Simulation summary

r²SCAN molecular dynamics gives the recoil ejection of F from the surface of rearranged form of fluorinated β-Ga2O3(010), with terminal F and bridging F (F bonded to 2 Ga atoms of the slab and 0.31 Å lower than the highest atom, initial velocity along the outward normal, 1.37 nm² supercell, T = 0 K) (remark: not checked against measurements) an outward kinetic energy left to the F once it has escaped (estimated after a recoil of 6.866 eV) of 0.32 eV and an outward kinetic energy left to the F once it has escaped (estimated after a recoil of 9.17 eV) of 2.62 eV.